{"formula": "excess hydrogen atom in a-W2C", "case": "individual cell, highest-lying saddle on the easiest path for long-range transport, W at 1.76, 1.78, 2.08 Å, zero-point vibrational energy omitted", "xc": "RPBE on rescaled r²SCAN geometries", "remark": "not checked against measurements; for H in metallic glasses such barriers are mostly above the measured ones; a learned potential made the glass", "permeability activation energy EΦ per atom referenced to H2(g) [eV]": 0.87, "activation energy for diffusion [eV]": 0.71}
{"formula": "excess oxygen atom in a-Ti38B25N37", "case": "in one cell, at the highest saddle of the easiest endless path, with nearby atoms B 1.49, B 1.69, B 1.73, Ti 2.04, Ti 2.61 Å away, without zero-point energy", "xc": "DFT-r2SCAN", "remark": "not checked against measurements; for H in metallic glasses such barriers are mostly above the measured ones; a learned potential made the glass", "permeation activation energy EP per atom relative to O2 gas in its triplet state [eV]": -1.03}
{"formula": "excess bromine atom in a-Ti42Si8N50", "case": "no ZPVE, mean of per-cell values", "xc": "DFT-r2SCAN", "remark": "not checked against measurements; an unconverged hop may be higher; leaves out a cell with no converged saddle; for H in metallic glasses such barriers are mostly above the measured ones; a learned potential made the glass", "permeability activation energy EΦ per atom referenced to Br2(g) [eV]": 3.85}
{"formula": "excess oxygen atom in a-Ti60Ni40", "case": "in one cell, at the highest saddle of the easiest endless path, with nearby atoms Ti 1.90, Ni 1.97, Ti 1.99, Ti 2.07 Å away, without zero-point energy", "xc": "DFT-r2SCAN", "remark": "not checked against measurements; for H in metallic glasses such barriers are mostly above the measured ones; a learned potential made the glass", "permeation activation energy EP per atom relative to O2 gas in its triplet state [eV]": -3.51, "activation energy for diffusion [eV]": 2.41}
{"formula": "excess boron atom in a-Ti35Al15N50", "case": "in one cell, at the highest saddle of the easiest endless path, with nearby atoms N 1.37, Ti 2.00, Ti 2.06, Ti 2.18, Ti 2.40 Å away, without zero-point energy", "xc": "PBEsol on rescaled r²SCAN geometries", "remark": "not checked against measurements; for H in metallic glasses such barriers are mostly above the measured ones; a learned potential made the glass", "activation energy for B permeation per atom, with respect to α-rhombohedral B [eV]": 2.95}
{"formula": "excess chlorine atom in a-Al60Ti40", "case": "no ZPVE, mean of per-cell values", "xc": "RPBE on rescaled r²SCAN geometries", "remark": "not checked against measurements; the chain of hops may not join up in DFT; for H in metallic glasses such barriers are mostly above the measured ones; a learned potential made the glass", "permeability activation energy EΦ per atom referenced to Cl2(g) [eV]": 1.66}